DFT results

| Compound | Space group | Functional | Colour CIELAB (L*) | Colour CIELAB (a*) | Colour CIELAB (b*) | Colour CIELAB (C*) |
|---|---|---|---|---|---|---|
| Bi2SnRh7Te2 | C2/m | r2SCAN | 83 | 1 | 1 | 2 |
| barium bismuthate | Imma | r2SCAN | 36 | -9 | -15 | 17 |
| Pt3Si | P4/mbm | r2SCAN | 79 | 1 | 4 | 4 |
| V2La3N6 | I4/mmm | r2SCAN | 66 | 2 | -3 | 4 |
| Al5Fe2Ta | I4/mmm | r2SCAN | 77 | 0.00 | 3 | 3 |
| Pt3Co | Pmmm | r2SCAN | 87 | -1 | 3 | 3 |
| NiMgSi | Pnma | r2SCAN | 77 | 3 | 10 | 11 |
| InRhTb | P-62m | r2SCAN | 75 | -1 | -6 | 6 |
| Zn4MgY | P6/mmm | r2SCAN | 75 | 2 | -7 | 8 |
| Zn2La3Si4 | C2/m | r2SCAN | 74 | 1 | 6 | 6 |
| ScLaCa2S4 | P2/m | r2SCAN | 38 | 2 | 5 | 6 |
| Pt2CaGe | Cmcm | r2SCAN | 77 | 1 | 0.00 | 1 |
| ScYSb2 | R-3m | r2SCAN+rVV10 | 71 | 1 | 1 | 1 |
| Pb3CdCa5 | P63/mcm | r2SCAN | 78 | -5 | -3 | 6 |
| Al12Ir6Ca | R-3m | r2SCAN | 70 | -3 | -1 | 3 |
| PtSc2P | Amm2 | r2SCAN | 74 | -1 | -4 | 4 |
| Al2Au2Zr | P4/nmm | r2SCAN | 75 | -1 | 1 | 1 |
| Ca3Ir4Ga7 | C2/m | r2SCAN | 80 | 3 | 1 | 3 |
| Rh6Y5Ca | Immm | r2SCAN | 73 | 5 | 15 | 16 |
| Al3Sr | P63/mmc | r2SCAN | 80 | 4 | -2 | 5 |
| Ga3Ag4MgCa2 | P-4m2 | r2SCAN | 90 | -4 | 16 | 16 |
| SnCo3La2 | R-3m | r2SCAN | 77 | 0.00 | -3 | 3 |
| Hf4GaC2Bi | P-6m2 | r2SCAN | 77 | 0.00 | 6 | 6 |
| Al2La3Si2 | C2/m | r2SCAN | 76 | -2 | 2 | 3 |
| BaLi4 | P63/mmc | r2SCAN | 92 | -1 | 2 | 2 |
| Au3Ni2Ti3 | P-62m | r2SCAN | 79 | 0.00 | 2 | 2 |
| YSc2S4 | Cmcm | r2SCAN | 46 | -3 | -11 | 11 |
| Rh3BaSi2 | P6/mmm | r2SCAN | 80 | -4 | 9 | 10 |
| MgIrBi | F-43m | r2SCAN | 77 | -1 | 6 | 6 |
| PdIrNi4 | P4/mmm | r2SCAN | 87 | 3 | 4 | 6 |
| GeSbS | C2/m | r2SCAN+rVV10 | 67 | 8 | 5 | 10 |
| Cu6Ba2P5 | I4/mmm | r2SCAN | 60 | 14 | 12 | 18 |